{"compound": "the reaction RuCl4* → RuCl3* + Cl* on Al-terminated RuAl(100) precovered with 6.5 CH3 per nm²", "system": "1.07 nm² cell", "method": "rev-vdW-DF2", "remark": "the layer rearranges into a higher form than its reference, and a lower one may exist", "stretched Ru-Cl bond length in the TS geometry (bond breaking) [Å]": 3.18, "ν‡ (magnitude of the imaginary frequency, fixed slab) [cm⁻¹]": 77, "q_ads(TS), net Bader charge [e]": -2.64, "zero-point energy correction to the forward activation energy [eV]": -0.02}